First-principles data

We ran HSE06 on F interstitial defect in amorphous Ga2O3 (site of a twofold-coordinated fluoride anion at charge -1, F–Ga distances of 2.05 and 2.05 Å, Fermi energy at the conduction band edge, with respect to ½F2) (remark: a learned potential made the glass; not checked against measurements; one site in one model) and found that its formation energy (charge -1) is -3.32 eV.

When the reaction 5/2 AlH3(N(CH3)3)(g) + 1/2 [RuF5]2(g) → Ru(s) + 5/2 AlHF2(g) + 5/2 N(CH3)3(g) + 5/2 H2(g) is calculated with rev-vdW-DF2 (remark: this method missed its lab check, putting depositions too far uphill), the electronic reaction energy is -8.94 eV, the reaction free energy with each gas at 1 bar (200 °C) is -12.23 eV, the reaction free energy with each gas at 1 bar (300 °C) is -12.86 eV and the reaction free energy with each gas at 1 bar (400 °C) is -13.48 eV.

When the reaction Sr* + F* + Hacnac(g) → Sr(acnac)* + HF(g) (acnac = 4-iminopent-2-en-2-olate) at a top Sr atom (originally bonded to 7 F) on SrF2(111) (1.29 nm² cell) is calculated with HSE06-D3(BJ)//r²SCAN+rVV10 (remark: not checked against measurements), the reaction energy of the ligand's uptake is 0.73 eV.

We ran r²SCAN ΔSCF on a Ga atom (neighbours O at 1.81, 1.86, 1.87 and 2.00 Å; nearest metal Ga at 2.88 Å; 2.45 Å from the defect) at an O vacancy (charge +2; the missing O was bonded to 1 In and 2 Ga; nearest metals Ga at 2.4 Å, In at 2.5 Å, Ga at 2.9 Å, Ga at 2.9 Å and Ga at 3.3 Å) in In-Ga-Zn oxide (amorphous, 1:4:1 metal atomic ratio) (remark: not checked against measurements; a learned potential made the glass; without the cell's charged background, about 0.2 eV higher per unit of positive charge) and found that its core-level Ga 2p binding-energy shift (relative to its element's mean in the defect-free film) is 0.89 eV.

We ran PBEsol on Ta on the Mo site (Ta(Mo)) in tetragonal MoSi2 (remark: not checked against measurements) and found that its change in formation energy at a hydrostatic volume change of -1.5% is 62 meV, its change in formation energy at a hydrostatic volume change of +1.5% is -60 meV, its change in formation energy at -2% biaxial strain in the (001) plane is 74 meV, its change in formation energy at +2% biaxial strain in the (001) plane is -59 meV, its change in formation energy at -1% strain under uniaxial stress along [100] is 9 meV and its change in formation energy at +1% strain under uniaxial stress along [100] is -15 meV.

When H migration by the interstitial mechanism in rock-salt ZrN [Fm-3m] (path: the lowest for long-range travel) is calculated with r2SCAN (remark: not checked against measurements), the migration barrier is 1.32 eV, the migration volume (positive if pressure raises the barrier) is 2.1 Å³, the slope of the migration barrier with tensile biaxial strain in the (001) plane (minimum over orientations) is -145 meV/%, the slope of the migration barrier with tensile biaxial strain in the (001) plane (maximum over orientations) is -8 meV/%, the slope of the migration barrier with tensile strain under uniaxial stress along [100] (minimum over orientations) is -60 meV/% and the slope of the migration barrier with tensile strain under uniaxial stress along [100] (maximum over orientations) is 53 meV/%.

We ran r²SCAN+rVV10 on a polar o-phase (Pca21) HfO2 (100) film with 6 layers of metal ions and vacuum on both sides (clean 1×2 slab, polar direction c, 1 V_O and 2 substitutional Y on Hf sites per 51 Å² cell, dopants in cation layer 2 (surface = 1)) (remark: this method missed its lab check; the doped film is only metastable with the dopants in the middle) and found that its segregation energy from the film's middle (negative if favorable) is -0.208 eV per Y.

When gaseous HfH(NMe2) (name: (dimethylamido)hydridohafnium) is calculated with r²SCAN-D4//ωB97X-D3(BJ) (remark: the spin-orbit correction may lower a closed shell slightly too much), the electronic energy of the triplet relative to the singlet is 0.27 eV.

We ran DD-PBE0 on HSE06 geometries on C on the O site (C(O)) in monoclinic ZrO2 [P21/c, #14] (charge +2, spin 1, on the O site with 3 Zr at a mean 2.09 Å, about C1 symmetry, nucleus: Zr with 6 O at 2.03 to 2.19 Å and 1 C at 2.40 Å, 2.4 Å from the atom with the most spin) (remark: this charge is never the stable one; the ground state is unsure; the isotropic part is numerically unsure by about 3 MHz; the isotropic part lacks core polarization) and found that its isotropic ⁹¹Zr hyperfine coupling a is 8.23 MHz.

When a 2-atom rhodium cluster adsorbed on θ-TaN(0001) whose next N sites are all filled by NH (energetically best arrangement flat on the substrate) is calculated with PBEsol (remark: an idealized termination), the shortest Rh-Rh distance within the cluster is 2.34 Å, the shortest distance to a surface N atom is 1.97 Å, the net Bader charge on the cluster is 0.40 e, the net Hirshfeld spin moment on the cluster is 0.0 μB and the adhesion energy against the free cluster frozen in this shape (positive if bound) is 2.29 eV.

We ran ωB97M-V//ωB97X-D3(BJ) on gaseous PdCl2⁺ (cation of: palladium dichloride) and found that its ground-state spin multiplicity is 4.

We ran transition-state theory on r²SCAN+rVV10 on dicarbonyl(methylcyclopentadienyl)(nitrosyl)molybdenum adsorbed on a full inhibitor layer of bis(dimethylamino)dimethylsilane (bound by SiMe2(NMe2)2 → SiC4H12N* + C2H6N*; 1.3 per nm²) on bare W(110) (1.48 nm² cell, gas at 10 Pa) (remark: not checked against measurements; with estimated vibrations) and found that its log10 of the equilibrium fractional coverage by the intact molecule, ignoring reactions (250 °C) is -11.3.

When the reaction O-H* + Ru(dmpd)2 → O-Ru(dmpd)* + Hdmpd (Ru(dmpd)2 = bis(2,4-dimethylpentadienyl)ruthenium) on β-Si3N4(0001) surface with OH and NH densities of 6.0 and 6.0 nm⁻², respectively (A = 1.50 nm², P = 10 Pa) is calculated with transition-state theory on rev-vdW-DF2//r²SCAN+rVV10 (remark: not checked against measurements; the slab has a lower form), the Arrhenius activation energy of desorption of the gaseous product (250 °C) is 1.08 eV and the log10 of the rate constant of desorption of the gaseous product in s⁻¹ (250 °C) is 9.9.

We ran a collision-limit estimate on CCSD(T)//PBE0-D3(BJ) on the gas-phase reaction Rh(allyl)(chd) → Rh(allyl) + chd (chd: 1,3-cyclohexadiene) (remark: not checked against measurements) and found that its log10 of an upper bound on the high-pressure rate constant in s⁻¹ (200 °C) is -7.9, its log10 of an upper bound on the high-pressure rate constant in s⁻¹ (300 °C) is -3.1 and its log10 of an upper bound on the high-pressure rate constant in s⁻¹ (400 °C) is 0.3.

When anatase TiO2 ((001) film at +3% biaxial strain, space group P41212) is calculated with r²SCAN+rVV10 (remark: not checked against measurements), the strain energy relative to the stress-free cell is 58.4 meV per formula unit and the mean in-plane stress (positive if tensile) is 8.4 GPa.

We ran PBEsol on r²SCAN geometries on the three-layer twin on (111) in CdTe [F-43m, #216] (for the pair of bounding faces) and found that its step in an electron's potential energy across the fault (going towards the cation face) is 0.010 eV.